We ran a learned potential, harmonic, on a structure that the potential relaxed and DFT didn't on BaLaBiSeS3 (Pnma) and found that its frequency of the softest zone-centre optic mode with a machine-learning interatomic potential (negative when imaginary) is 25 cm-1, its MLIP highest zone-center phonon frequency without the non-analytical correction is 295 cm-1, its lowest phonon frequency at cell-doubling wavevectors from a machine-learning potential (negative if imaginary) is 23 cm-1, its frequency of the most unstable phonon mode with a machine-learned interatomic potential (negative, or 0 if all modes are stable) is 0 cm-1, its phonon ω_max (MLIP) is 297 cm-1 and its ⟨ω_ph⟩ (ML potential) is 148 cm-1.